Simulation summary

1. a-InGaZnO4 at a low density of 5.24 g/cm³, O atom (bonded to 3 In; 3.05 Å from the defect) at interstitial H (charge -1; as H on metal; nearest metals In at 1.7 Å, Ga at 2.7 Å, Zn at 3.0 Å, Zn at 3.3 Å and Ga at 3.5 Å): r2SCAN meta-GGA (remark: such values missed their lab check; a learned potential made the glass; usually not the lowest form at this charge) ¹⁷O quadrupole coupling C_Q (eQV_zz/h) 4.36 MHz, EFG tensor asymmetry 0.26
2. clean Mo(110), O atom (in C8H10O2Ru; bonded to C, and to Mo of the surface) of reacted tricarbonyl(2,3-dimethylbutadiene)ruthenium (split into C8H10O2Ru (on Mo) and CO (on Mo)), adsorbed at a surface density of 0.89 × 10¹⁴ per cm²: PBEsol ΔSCF on r²SCAN+rVV10 geometries (remark: its lab check passed, but had no case like this; other products may be lower) O 1s binding energy (referenced to the Fermi level, calibrated to one measured line) 530.91 eV
3. amorphous SiO2 with 4.1 OH per nm², reaction [C2H3O2]* + Mo(PhEt)2 → [C2H3O2]Mo(PhEt)* + PhEt (Mo(PhEt)2 = bis(ethylbenzene)molybdenum) at a full inhibitor layer of acetic acid (bound by AcOH + OH* → C2H3O2* + H2O; 3.4 per nm²), 1.45 nm² cell, gas at 10 Pa: transition-state theory on optB88-vdW//r²SCAN+rVV10 (remark: not checked against measurements; one patch of a glass that a learned potential made; the separated products may be too high; the slab has a lower form; with estimated vibrations) EA (Arrhenius) for volatile product desorption at 250 °C 0.61 eV, lg(k_des/s⁻¹) for gaseous product desorption, T = 250 °C 10.3
4. free-standing HfO2 slab (parent phase: tetragonal P42/nmc, orientation: (101), cation layers: 6), indexed on a 3.6 × 3.6 × 5.2 Å cell, bare, doped with 1 N for O and 1 F for O per 45 Å² cell, dopants in the second cation layer: r²SCAN+rVV10 (remark: not checked against measurements; includes the doped film's leaving its phase; the k-mesh can miss a band edge) ionization energy of the surface near the dopants 4.86 eV, ionization energy (IE) on the side opposite the dopants 7.25 eV, depth of the conduction band minimum below the vacuum level of the face near the dopants 2.16 eV, electron affinity of the far surface 4.55 eV, computed bandgap (counting any surface states) 2.70 eV
5. Cl/Si(111), reaction P(SiH3)3(g) + Cl* → P(SiH3)2* + SiH3Cl(g) (exchange with a surface group; the two bonds swap partners) at a surface Si atom, cell area 1.15 nm²: transition-state theory on rev-vdW-DF2//r²SCAN+rVV10 (remark: not checked against measurements) decadic logarithm of the rate of passage over the barrier (s⁻¹ per empty site) starting from gas at 1 Torr and 400 °C -21.1, decadic logarithm of the rate of passage over the barrier (s⁻¹ per empty site) starting from gas at 1 Torr and 600 °C -16.7, decadic logarithm of the rate of passage over the barrier (s⁻¹ per empty site) starting from gas at 1 Torr and 800 °C -13.9, decadic logarithm of the rate of passage over the barrier (s⁻¹ per empty site) starting from gas at 1 Torr and 1000 °C -12.0, decadic logarithm of the unimolecular rate constant (s⁻¹) for reaction of the adsorbed complex at 400 °C -12.7, decadic logarithm of the unimolecular rate constant (s⁻¹) for reaction of the adsorbed complex at 600 °C -7.9
6. the reaction Ru(acac)(CO)2* → Ru(CO)2* + acac* on Ru(10-15), acac: acetylacetonate: RPBE//rev-vdW-DF2 (remark: this method puts whole depositions too far uphill) reaction energy relative to isolated adsorbed species, without coadsorbate interactions -0.64 eV
7. amorphous Al2O3 with 7.2 OH per nm², 1,2,4-triazole adsorbed, 1.11 nm² cell: ωB97M-V//r²SCAN+rVV10 (remark: not checked against measurements; includes a surface proton's move; one patch of a glass that a learned potential made; the slab has a lower form) adsorption energy for molecular (undissociated) adsorption, negative if favourable -1.58 eV